Calculated properties

We ran DFT (PBE) on tetragonal hafnium(IV) sulfide (HfS₂) (space group P4₂/nmc, No. 137) and found that its volume is 20.6 Å³/atom.
When monoclinic ordered Ga₀.₅Al₁.₅Se₃ (space group Cm, No. 8) is calculated with mBJ, the calculated band gap is 1.68 eV.
We ran WC on orthorhombic Co₂CuAl (space group Pmmm, No. 47) (using the Ta₂CuAl cell parameters) and found that its magnetic moment is 0.70 μ_B/atom.
We ran DFT (PBEsol) on Ruddlesden-Popper distrontium stannate (space group I4/mmm, No. 139) ((100) plane strained biaxially by +1.2%) and found that its effective mass of electrons is 0.34 m_0.
We ran DFT (PBEsol) on rhombohedral Cr₃Nb₃Si₂ (space group R32, No. 155) and found that its ρ_calc is 7.426 g/cm3, its mean nearest-neighbour (NN) spacing is 2.452 Å, its cell parameter a is 6.771 Å, its lattice parameter c is 8.295 Å and its mean bond length between the Cr site and its 14 nearest neighbours is 2.777 Å.
We ran DFT (PBEsol) on trigonal ordered ZnS₀.₅Se₀.₅ (space group P3m1, No. 156) (uniaxial strain ε = +1% along [0001]) and found that its volume is 20.9 Å³/atom.
When Al5NP2As2 (space group R3m) is calculated with DFT (PBE), the ρ_calc is 3.038 g/cm3, the mean nearest-neighbour (NN) spacing is 2.269 Å, the cell parameter a is 3.816 Å, the lattice parameter c is 46.89 Å and the average first-shell bond length around the Al site is 2.340 Å.
We ran hybrid DFT (HSE06) on trigonal Cd₄SSe₂Te (space group P3m1, No. 156) ((0001) in-plane biaxial strain of +2%, no out-of-plane cell relaxation) and found that its calculated Eg (direct) is 0.674 eV.
When trigonal BaMg₂Bi₂ (space group P3̄m1, No. 164) ((0001) plane strained biaxially by +1.5%) is calculated with r²SCAN+rVV10, the calculated band gap is 0.99 eV.
We ran DFT (PBEsol) on AlIn2GaAs4 (space group P-42m) (+0.8% uniaxial strain along [001]) (remark: doubtful: the gap is so narrow that the bands may be inverted) and found that its orientationally averaged effective hole mass (harmonic average) is 0.045 m_0.
We ran SevenNet-0+D3(BJ) (machine-learned potential) on monoclinic Sc₅AlN₆ (space group C2/m, No. 12) and found that its arithmetic mean of the Voigt and Reuss shear moduli is 116.5 GPa and its Young's modulus (Voigt–Reuss–Hill average) is 297.3 GPa.
When monoclinic TiTa₃O₈ (space group P2/m, No. 10) is calculated with DFT (r2SCAN) (remark: doubtful: it includes the strain energy of another functional's geometry), the formation energy from the elements is -2.96 eV per atom.